chalcopyrite MgSiAs2, (103) facet; r²SCAN; surface energy: 0.86 J/m²
HfTe (I41md), (114) facet; r²SCAN; surface energy: 1.10 J/m²
VPdSi (Pnma), (210) facet; r²SCAN; surface energy: 1.77 J/m²
PrGaAl (P-6m2), (11-22) surface; r²SCAN; surface energy: 1.24 J/m²
ScV4Pt5 (P4/m), (201) facet; GGA-PBEsol; surface energy: 2.60 J/m²
Fe7Al (Im-3m), (211) facet; r²SCAN; surface energy: 2.56 J/m²
CoO2H (Pbcn), (110) facet, no spin; r2SCAN+rVV10; surface energy: 1.81 J/m²
HfTi2Mn8Zn (Cm), (11-2) surface; r²SCAN; surface energy: 2.11 J/m²
Fe3Co4 (R3), (0001) surface; r²SCAN; surface energy: 2.40 J/m²
Ca5P3 (Pnma), (001) surface; r2SCAN+rVV10; surface energy: 0.84 J/m²
WNiBe (Pnma), (102) facet, no spin; r²SCAN; surface energy: 3.39 J/m²
Pb2MgIrO6 (C2/m), (11-2) facet; r²SCAN; surface energy: 0.97 J/m²
LiCuTe (P63mc), (10-12) surface; r2SCAN+rVV10; surface energy: 0.60 J/m²
BaB6 (Pm-3m), (211) facet; r²SCAN; surface energy: 2.22 J/m²
orthorhombic perovskite CaIrO3, (121) facet; r²SCAN; surface energy: 1.53 J/m²
InCrF6 (R-3), (01-12) facet; r²SCAN; surface energy: 0.79 J/m²
Y6Fe3Ni (Cm), (20-1) facet; r²SCAN; surface energy: 0.96 J/m²
MgNi3S4 (R-3m), (10-17) facet; r²SCAN; surface energy: 0.74 J/m²
Mn2RhPt (I4/mmm), (213) facet; r²SCAN; surface energy: 2.14 J/m²
Zr3Mn3GaSn4 (P63/mmc), (10-10) facet; r²SCAN; surface energy: 1.27 J/m²
MnPdPt (Pm), (001) facet; r²SCAN; surface energy: 1.84 J/m²
Mo6Co5Si7 (C2/m), (111) facet, no spin; r²SCAN; surface energy: 2.60 J/m²
TiCrIr2 (I4/mmm), (110) surface; r²SCAN; surface energy: 2.72 J/m²
ZnVS3 (C2221), (010) surface; r2SCAN+rVV10; surface energy: 0.19 J/m²